Calculated properties

CHCHCCHCO* → CHCHCCH* + CO* on Ir(100) | r²SCAN+rVV10//rev-vdW-DF2 (remark: not checked against measurements) | reaction energy (each species adsorbed separately) -1.05 eV
elementary step SiF2CH3(ad) → CH3(ad) + SiF2(ad) on HfSi(210) terminated by Si atoms (axis order b < c < a) | r²SCAN+rVV10//rev-vdW-DF2 (remark: not checked against measurements) | reaction energy (each species adsorbed separately) 0.81 eV
bare Ta(110), reaction ZnEt* → Zn* + Et* (further dissociation; following ZnEt2 → ZnEt* + Et*; the grafted Zn is bonded to three Ta of the surface), 1.23 nm² cell | rev-vdW-DF2//r²SCAN+rVV10 (remark: not checked against measurements) | reaction energy -0.23 eV | reaction energy (to the product, at the best site found) -0.62 eV
hydroxylated alpha-Al2O3(0001) (5.1 terminal and 5.1 bridging OH per nm²), reaction O-H* + ZrCp(NMe2)3 → O-Zr(C5H5)(NMe2)2* + HNMe2 (first ligand exchange), 1.37 nm² surface cell | r²SCAN+rVV10 (remark: not checked against measurements; other bonds change too) | reaction energy (from the separated reactants to the separated products) -1.37 eV | reaction energy (from the separated reactants to the adsorbed products, before desorption) -2.22 eV | desorption energy of the gaseous product 0.85 eV
Si(110) surface with each topmost Si atom bonded to one H atom, etch step (*Si)(*SiH)2SiH + H2O2(g) → (*Si)(*SiH)SiH(OH) + *SiH(OH) (H2O2 breaking the Si-Si chain bond), 1.25 nm² surface cell | RPBE//r²SCAN+rVV10 (remark: not checked against measurements) | reaction energy (from the separated reactants to the product) -2.99 eV
a-C:H network whose H atomic fraction is 36% (represented by C96H54), reaction C=C + HBr → C(Br)-CH of one molecule with one C=C bond, mean value for 3 representative bonds | r²SCAN+rVV10 (remark: this method missed its lab check on reaction energies; the glass is a bond-switching model; many such bonds gave no path) | reaction energy (from the free gas and the empty glass, negative if favourable) 1.23 eV
F-terminated m-ZrO2(-111) (18.0 F nm⁻²), ligand transfer F* + SiCl(CH3)3 → Cl* + SiF(CH3)3, which hands Cl to a top Zr atom (originally bonded to 5 F and 3 O), 1.33 nm² surface cell | rev-vdW-DF2//r²SCAN+rVV10 (remark: not checked against measurements; other bonds change too; the product has a lower form; the starting site has a lower form; the surface is metastable, as it has a lower form) | reaction energy (from the separated reactants to the separated products) 0.82 eV | desorption energy of the gaseous product 1.19 eV
Si3H8* → SiH3SiH2* + SiH3* on I-precovered, Si-terminated NbSi2(10-12) (5.2 I/nm²), surface cell area 1.53 nm² | rev-vdW-DF2 (remark: not checked against measurements; an adsorbed state may be short-lived; the layer rearranges into a higher form than its reference, and a lower one may exist) | reaction energy (each species adsorbed separately) -1.01 eV
elementary step ZrBr4(ads) + AlI2(ads) → AlBrI2(ads) + ZrBr3(ads) on Al-terminated D0_23 ZrAl3(110) | RPBE//rev-vdW-DF2 (remark: this method puts whole depositions too far uphill) | reaction energy (each species adsorbed separately) 0.41 eV
elementary step *MoCl4 → *MoCl3 + *Cl on tetragonal-phase MoSi2(110) with mixed Mo/Si termination | rev-vdW-DF2 (remark: this method puts whole depositions too far uphill) | reaction energy (each species adsorbed separately) 0.39 eV
Si3N4 (amorphous, surface NH2: 4.3 nm⁻², surface NH: 4.3 nm⁻²), etch step (*N)2Si(OH)2 + H2O(g) + H2O(g) → (*N)Si(OH)3 + *NH + H2O(g) (H2O breaking the Si-N back bond, with a second H2O as the proton's relay; once the site has reacted with 1 H2O), at the Si atom initially bonded to two O (1.63, 1.66 Å) and two N (1.75, 1.79 Å), 1.75 Å bond cleaved, 1.16 nm² surface cell | r²SCAN+rVV10 (remark: not checked against measurements; its edge-sharing tetrahedra may be unusually reactive; one patch of a glass that a learned potential made; one site of one small amorphous model; the surface is metastable, as it has a lower form) | reaction energy (from the separated reactants to the separated products) 0.40 eV | reaction energy (from the separated reactants to the adsorbed products, before desorption) 0.03 eV
reaction H2* → 2 H* on Ru(10-15) precovered with 1.2 cymene per nm², 1.69 nm² cell, cymene: p-cymene | optB88-vdW//rev-vdW-DF2 (remark: not checked against measurements; an adsorbed state may be short-lived; it may split as it lands) | reaction energy (each species adsorbed separately) -1.06 eV
otherwise adsorbate-free Ge(001)-(2×1), reaction SiCl3* → SiCl2* + Cl* (decomposition of an adsorbed fragment; the group's Cl moves to a surface Ge atom that is two bonds from its site, and its Si atom bonds to a surface Ge atom that is two bonds from its site) at the two atoms of one dimer (Ge-SiCl3 and Ge-Cl), 2.56 nm² surface cell | r²SCAN+rVV10 (remark: not checked against measurements; a state with two lone dangling bonds may have a lower, spin-polarized form) | reaction energy 0.37 eV
amorphous-phase Si2N2O, reaction Si-N + CH3OH → Si-OCH3 + H-N of one molecule with one Si-N bond, one bond picked for low TS energy, r = 1.73 Å, attacked Si coordination: 1 O + 3 N, leaving N coordination: 3 Si (93°, 156° to the bond) | r²SCAN+rVV10 (remark: this method missed its lab check on reaction energies; a learned potential made the glass; the attacked bond doesn't fully break) | reaction energy (from the free gas and the empty glass, negative if favourable) -0.01 eV
the reaction SiH2Cl2* → SiHCl2* + H* on Co/Si-terminated CoSi(100) precovered with 13.7 Si per nm², 1.17 nm² cell | optB88-vdW//rev-vdW-DF2 (remark: not checked against measurements) | reaction energy (each species adsorbed separately) -1.01 eV
dissociation of adsorbed SiHSi into adsorbed SiH and Si on Rh(100) | rev-vdW-DF2 (remark: not checked against measurements; an adsorbate has partly split) | reaction energy (each species adsorbed separately) -0.15 eV
*HCHO → *CH2 + *O on Mo(110) predosed with chlorine to 8.9 atoms nm⁻², surface cell area 1.12 nm² | RPBE//rev-vdW-DF2 (remark: not checked against measurements; the layer rearranges into a higher form than its reference, and a lower one may exist) | reaction energy (each species adsorbed separately) -1.15 eV
reaction Ti(CH3CH(CH3)O)2* → Ti(CH3CH(CH2)O)(CH3CH(CH3)O)* + H* on Si/Ti-terminated Ti5Si3(0001) | optB88-vdW//rev-vdW-DF2 (remark: this method puts whole depositions too far uphill; the program warned about an electronic state) | reaction energy (each species adsorbed separately) -1.50 eV
(111)-oriented bixbyite Sc2O3 with a clean surface, ligand transfer O* + SF4 → O-SF3* + F*, which hands F to a top Sc atom (originally bonded to 5 O), 1.67 nm² surface cell | HSE06-D3(BJ)//r²SCAN+rVV10 (remark: not checked against measurements; the ligand ends on another atom) | reaction energy (from the separated reactants to the product) -1.84 eV | reaction energy (from the separated reactants to the product, at the best site found) -2.63 eV
amorphous-phase As2Se3, reaction Se-Se + HCl → Se-Cl + H-Se of one molecule with one Se-Se bond, at one 2.35 Å bond picked for a low transition state and for a low product, with the attacked Se bonded to 1 Se and 1 As, and the leaving Se to 1 Se and 1 As at an angle of 92° to the bond | PBE0-D3(BJ) on r²SCAN+rVV10 geometries (remark: the same calculation in r2SCAN+rVV10 missed its lab check on reaction energies; a learned potential made the glass) | reaction energy (from the free gas and the empty glass, negative if favourable) 0.21 eV
GaN(0001) with F at three quarters of a monolayer relative to the top Ga layer, etch step *GaF2 + HCl(g) → *GaF2-Cl + H (on 1 N), where Cl is shared with Ga and Ga (HCl splitting its H-Cl bond), 1.05 nm² surface cell | ωB97M-V//r²SCAN+rVV10 (remark: not checked against measurements; other bonds change too; the polar slab has an unscreened field) | reaction energy (from the separated reactants to the product) -0.90 eV
the reaction Mo(HCl)(NH)* → Mo(NH)* + HCl* on Mo/N-terminated β-Mo2N(001) | rev-vdW-DF2 (remark: this method puts whole depositions too far uphill; the program warned about an electronic state) | reaction energy (each species adsorbed separately) 0.15 eV
dissociation of adsorbed HF into adsorbed F and H on Si-terminated Mo3Si(110) precovered with 17.7 F per nm², surface cell area 1.35 nm² | rev-vdW-DF2 (remark: not checked against measurements; the surface itself rearranges; the layer rearranges into a higher form than its reference, and a lower one may exist) | reaction energy (each species adsorbed separately) 0.34 eV
reaction Cu(hfac)* → Cu* + hfac* on Al/Cu-terminated θ-CuAl2(101), hfac: hexafluoroacetylacetonate | optB88-vdW//rev-vdW-DF2 (remark: this method puts whole depositions too far uphill; the surface itself rearranges) | reaction energy (each species adsorbed separately) -0.14 eV
α-AlF3(01-12) (CN = 5 site), ligand transfer F* + TiCl4 → Cl* + TiFCl3, which hands Cl to a top Al atom (originally bonded to 5 F; already with 1 Cl in place of as many F), 1.92 nm² surface cell | RPBE//r²SCAN+rVV10 (remark: not checked against measurements; other bonds change too; the ligand ends on another atom) | reaction energy (from the separated reactants to the separated products) 0.17 eV
elementary step AlH(CH3)2* → AlH(CH3)* + CH3* on RuAl(110) with mixed Al/Ru termination | RPBE//rev-vdW-DF2 (remark: this method puts whole depositions too far uphill) | reaction energy (each species adsorbed separately) -0.29 eV
Ge-terminated Si(001)-(2×1), clean apart from the reaction site, with Ge as the top atomic layer, reaction PHC(CH3)3* → PC(CH3)3* + H* (decomposition of an adsorbed fragment; the group's H moves to a surface Ge atom that is three or more bonds from its site, and its P atom bonds to a surface Ge atom that is two bonds from its site) at the two atoms of one dimer (Ge-PHC(CH3)3 and Ge-H), 2.36 nm² surface cell | r²SCAN+rVV10 (remark: not checked against measurements) | reaction energy (to the product, at the best site found) -0.06 eV
CH2C(O)CHC(CH)O* → CH2C(O)CHCO* + CH* on Pt(111) | rev-vdW-DF2 (remark: not checked against measurements) | reaction energy (each species adsorbed separately) -0.70 eV
HfF4(100), ligand transfer F* + SiI4 → I* + SiFI3, which hands I to a top Hf atom (originally bonded to 6 F), 1.52 nm² cell | r²SCAN+rVV10 (remark: not checked against measurements; the product has a lower form) | reaction energy (from the separated reactants to the separated products) 0.20 eV | desorption energy of the gaseous product 0.89 eV
surface dissociation step CoI2* + * → CoI* + I* on Co/Si-terminated CoSi2(110) | optB88-vdW//rev-vdW-DF2 (remark: this method puts whole depositions too far uphill) | reaction energy (each species adsorbed separately) -0.89 eV
the reaction CH3C(CH3)N* → CH3C(CH2)N* + H* on Al/Cu-terminated η2-CuAl(001) (axes b < c < a) | RPBE//rev-vdW-DF2 (remark: not checked against measurements) | reaction energy (each species adsorbed separately) 0.28 eV
amorphous-phase LaAlO3, reaction La-O + H2 → La-H + H-O of one molecule with one La-O bond, for cleavage of one typical La–O bond of length 2.5 Å, La center bound to 8 O, departing O bound to 1 Al and 3 La, angles at O of 92°, 98° and 104° to the bond | r²SCAN on r²SCAN+rVV10 geometries (remark: the same calculation in r2SCAN+rVV10 missed its lab check on reaction energies; a learned potential made the glass; other bonds change too; the search is unsure in glasses with a metal; includes a lasting rearrangement of the glass) | reaction energy (from the free gas and the empty glass, negative if favourable) 1.77 eV